## LaF3(0001), reaction La(OCH3)2* + F* + CH3OH(g) → La(OCH3)3* + HF(g) at a top La atom (originally bonded to 9 F), 1.33 nm² cell
ωB97M-V//r2SCAN+rVV10 results
remark: not checked against measurements
ligand-uptake reaction energy: 0.62 eV

## hydroxylated monoclinic HfO2(-111), with 2.3 terminal OH and 2.3 bridging OH per nm², O atom (bonded to C, and to Hf of the surface; accepting an H bond from O) of intact adsorbed acetylacetone (enol), coverage 0.76 per nm²
r2SCAN on r2SCAN+rVV10 geometries results
remark: at best metastable, as a reacted form is lower; a bond of the surface opens
Bader charge on O in the ground state: -1.27 e
Bader charge of O with the core hole (hole charge included): -0.75 e
gain in QTAIM electron population of the adsorbate due to the core hole (exaggerates the charge transfer): 0.25